Calculations on the recoil ejection of HfCl from the surface of m-HfO2(001), bare and reconstructed, then with O replaced by 2 Cl at 2.8 per nm² (one trajectory at a recoil energy of 25.31 eV, collective outward-normal kick to HfCl including bridging ligands, 5 Hf-O, 1 Hf-Cl and 1 Cl-Hf surface bonds, Hf 3.62 Å below the highest atom, 1.06 nm² cell, 0 K) with r2SCAN molecular dynamics yield a polar emission angle of HfClO2 on clearing the surface of 26 deg, a lateral kinetic energy of HfClO2 as it clears the surface of 0.88 eV, an internal (rotational + vibrational) kinetic energy of the ejected HfClO2 as it comes clear of 1.38 eV, a kinetic energy of the substrate when the HfClO2 group clears the surface of 3.16 eV and a greatest atomic displacement in the substrate at the instant the recoiling HfClO2 escapes of 1.66 Å.
Calculations on the recoil ejection of AlO from the surface of initially adsorbate-free Al(110) slab with O added at an areal density of 1.1 nm⁻² (outward-normal kick to the whole AlO group incl. shared ligands, 6 Al-Al and 2 O-Al bonds to the surface, Al 0.43 Å below the highest atom, 0.90 nm² cell, 0 K, single trajectory at 6.105 eV recoil) with r2SCAN molecular dynamics yield a polar emission angle of Al2O on clearing the surface of 39 deg, a lateral kinetic energy of Al2O as it clears the surface of 0.21 eV, an internal (rotational + vibrational) kinetic energy of the ejected Al2O as it comes clear of 1.31 eV, a kinetic energy of the substrate when the Al2O group clears the surface of 0.20 eV and a greatest atomic displacement in the substrate at the instant the recoiling Al2O escapes of 0.44 Å.